ZrAuPb (#187), in the ZrAuGa lattice by r²SCAN -> electronic density of states near the Fermi level (within about 0.4 eV) 0.509 states/eV per atom, max. Γ phonon freq. (computed cell) 231.5 cm-1
ZrVBr6 (#162), at 4.5 GPa by HSE06+D3(BJ) -> calculated energy gap 2.1 eV
NaLi2SbBr6 (#148) by r2SCAN+D3(BJ)-ATM -> calculated min. direct gap 3.357 eV
BaLa2ZnSe5 (#140) by PET-MAD-S 1.6 (machine-learned potential) -> lowest Γ-point phonon frequency excluding acoustic modes (imaginary reported as negative) 44.58 cm-1
Sn2Si3Ge5 (R3m), +0.75% shear strain between [0001] and [1-100] by GGA-PBEsol (remark: without LO-TO splitting) -> top zone-centre optical mode 381 cm-1
ordered HgSe0.25Te0.75 (#121) by HISS+SOC (remark: doubtful: the gap is so narrow that the bands may be crossed or inverted) -> calculated min. direct gap 0.025 eV
TiAl4 (I4/mmm) by PET-OMAD-S (machine-learned potential) (remark: without LO-TO splitting) -> top zone-centre optical mode 291 cm-1
BaScAgSe3 (Cmcm) by GGA-PBEsol -> atomic volume 24 Å³ per atom
Cd2Hg4STe5 (#156) by PBE0 -> calculated energy gap 0.5 eV
Ba4N2HI (#166), uniaxially strained by +1.5% along [0001] by GGA-PBEsol (remark: without LO-TO splitting) -> top zone-centre optical mode 689 cm-1
ScGaAlN3 (#164) by r²SCAN -> effective mass of electrons 0.43 m₀
Zr3C2 (#166) by HISS+SOC -> electronic density of states near the Fermi level (within about 0.2 eV) 0.390 states/eV per atom